Calculated properties

Task: estimate the HSE06 result for Y on Si's site in beta-Si3N4 in P63/m (charge +1, spin 1, about Cs symmetry, nucleus: N with 3 Si at 1.74 to 1.78 Å, 2.78 Å from the atom with the most spin, mean of 2 alike).
Answer: l = 1 component of the spin population in the atom's PAW sphere 0.078 electrons

Task: estimate the HSE06 result for interstitial hydrogen paired with an oxygen vacancy in monoclinic hafnia (charge -2, spin 1/2, on the O site with 4 Hf at a mean 2.20 Å, about C1 symmetry, nucleus: O with 4 Hf at 2.06 to 2.31 Å and 1 H at 2.21 Å, 4.02 Å from the atom with the most spin).
Answer: l = 1 component of the spin population in the atom's PAW sphere 0.008 electrons

Q: What does HSE06 give for an oxygen vacancy in theta-aluminum oxide (charge -1, spin 1/2, on the O site with 3 Al at a mean 1.79 Å, about Cs symmetry, nucleus: O with 3 Al at 1.75 to 1.87 Å, 5.73 Å from the atom with the most spin)?
A: The l = 1 component of the spin population in the atom's PAW sphere is 0.008 electrons.

Q: What does HSE06 give for interstitial H next to interstitial H in alpha-quartz SiO2 in P3221 (charge -1, spin 1/2, about C2 symmetry, nucleus: O with 2 Si at 1.60 to 1.61 Å, 2.4 Å from the atom with the most spin, mean of 2 alike) (remark: this charge is never the stable one)?
A: The l = 1 component of the spin population in the atom's PAW sphere is 0.005 electrons.